B2GP-PLYP-D3(BJ)//ωB97X-D3(BJ) run on the gas-phase dissociative ionization e⁻ + HfHF → HfF⁺ + H + 2 e⁻ (remark: not checked against measurements) finished: thermochemical threshold at 0 K = 9.69 eV